Calculated properties

r2SCAN predicts that V₂Mg₃O₈ [Cmce, #64] has a rate of change of band-gap energy with temperature at 300 K of -0.80 meV/K, a band gap ZPR of -843 meV, a band gap renormalization at 300 K of -954 meV, a thermal shift of the energy gap on going from 0 to 300 K of -111 meV and a directionally averaged high-frequency permittivity of 3.60.
r2SCAN predicts that strontiofluorite (SrF₂) has a rate of change of band-gap energy with temperature at 300 K of -2.05 meV/K, a band gap ZPR of -738 meV, a band gap renormalization at 300 K of -1100 meV, a thermal shift of the energy gap on going from 0 to 300 K of -362 meV and a directionally averaged high-frequency permittivity of 2.20. As measured, SrF2 (Fm-3m) has an electronic permittivity of 2.07 (fluorite).
r2SCAN gives SnAg₂BaS₄ [I222, #23] an implicit (volume expansion) part of the temperature derivative of the energy gap at 300 K of 0.07 meV/K, a zero-point lattice expansion (ZPLE) contribution to the band gap ZPR of 0.00 meV and a thermal expansion (TE) correction to the static-lattice bandgap at 300 K of 19 meV.
r2SCAN predicts that Ga2S3 [Cm] has a rate of change of band-gap energy with temperature at 300 K of -1.04 meV/K, a band gap ZPR of -207 meV, a band gap renormalization at 300 K of -424 meV, a thermal shift of the energy gap on going from 0 to 300 K of -217 meV and a directionally averaged high-frequency permittivity of 4.90. As measured, Ga2S3 (γ, F-43m) has an electronic permittivity of 5.8 (298 K, infrared reflectivity).
r2SCAN gives VLaO₄ [P4/nbm, #125] a fixed-lattice el-ph contribution to dE_g/dT at 300 K of -0.86 meV/K, a band gap ZPR at fixed lattice parameters of -493 meV and a phonon-induced band gap shift at 300 K (fixed lattice, including zero-point motion) of -641 meV.
r2SCAN predicts that ordered Ba₀.₂₅Sr₀.₇₅TiO₃ [I4mm, #107] has a fixed-lattice el-ph contribution to dE_g/dT at 300 K of 0.23 meV/K, a band gap ZPR at fixed lattice parameters of -347 meV and a phonon-induced band gap shift at 300 K (fixed lattice, including zero-point motion) of -274 meV.
r2SCAN gives HgCu₂SiS₄ [I4̄2m, #121] a rate of change of band-gap energy with temperature at 300 K of -0.31 meV/K, a band gap ZPR of -86 meV, a band gap renormalization at 300 K of -146 meV, a thermal shift of the energy gap on going from 0 to 300 K of -60 meV and a directionally averaged high-frequency permittivity of 8.30.
r2SCAN predicts that Fr2PdCl6 [Fm-3m] has a rate of change of band-gap energy with temperature at 300 K of -1.18 meV/K, a band gap ZPR of -195 meV, a band gap renormalization at 300 K of -457 meV, a thermal shift of the energy gap on going from 0 to 300 K of -262 meV and a directionally averaged high-frequency permittivity of 3.30.
r2SCAN gives CdAlAsSe [R3m] an implicit (volume expansion) part of the temperature derivative of the energy gap at 300 K of -0.08 meV/K, a zero-point lattice expansion (ZPLE) contribution to the band gap ZPR of -21 meV and a thermal expansion (TE) correction to the static-lattice bandgap at 300 K of -31 meV.
r2SCAN gives ordered MgTe₀.₅S₀.₅ [I4̄2d, #122] a rate of change of band-gap energy with temperature at 300 K of -1.16 meV/K, a band gap ZPR of -230 meV, a band gap renormalization at 300 K of -464 meV, a thermal shift of the energy gap on going from 0 to 300 K of -234 meV and a directionally averaged high-frequency permittivity of 4.50.
r2SCAN gives olivine-type Mg₂SiSe₄ a fixed-lattice el-ph contribution to dE_g/dT at 300 K of -0.53 meV/K, a band gap ZPR at fixed lattice parameters of -144 meV and a phonon-induced band gap shift at 300 K (fixed lattice, including zero-point motion) of -241 meV.
r2SCAN gives wurtzite GaN a fixed-lattice el-ph contribution to dE_g/dT at 300 K of -0.29 meV/K, a band gap ZPR at fixed lattice parameters of -187 meV and a phonon-induced band gap shift at 300 K (fixed lattice, including zero-point motion) of -239 meV.